Crystal, Space group, Functional, Magnetic moment [Bohr magnetons per atom]
Ag4Mn3V5S16, P1, r2SCAN+rVV10, 0.6